| formula | space group | case | functional | result |
|---|---|---|---|---|
| Zr5VC6 | C2/m | -1.5% biaxial strain in the (001) plane | PET-OMat-S (machine-learned potential) | volume 12.1 Å³/atom |
| Ge10H16O5 | P1 | at 2 GPa | HSE06+BSE | binding energy of the lowest direct exciton 0.791 eV; refractive index at 589 nm with excitons 2.275 |